formula; space group; method; compression modulus [GPa]; experimental value
tetragonal strontium titanium oxide; -; r2SCAN; 186; SrTiO3 (Pm-3m): bulk modulus 174 GPa
Ba2ZrRuO6; Fm-3m; MACE-MPA-0 (machine-learned potential); 162; -
magnesium indium gallium oxide Mg2InGa3O8; #166; PBEsol; 164; -
IrCoSi2; P21; PBEsol; 260; -
intermetallic Pt12Pd2Au; #12; SevenNet-l3i5 (machine-learned potential); 231; -
GaB5Sb2As4; #8; MACE-MPA-0 (machine-learned potential); 109; -
In2SiGeO7; Imma; SevenNet-0+D3(BJ) (machine-learned potential); 218; -
hafnium molybdenum nitride HfMoN2; #187; SevenNet-l3i5 (machine-learned potential); 314; -
Sn5GeN8; Pm; SevenNet-l3i5 (machine-learned potential); 75; -
intermetallic Fe2CoNi; #123; EAM (force field); 141; -
intermetallic Fe4CoNi2; #166; PET-OMat-S (machine-learned potential); 166; -
Na2Li2InVO6; Cm; PET-OMAD-S+D3(BJ) (machine-learned potential); 43; -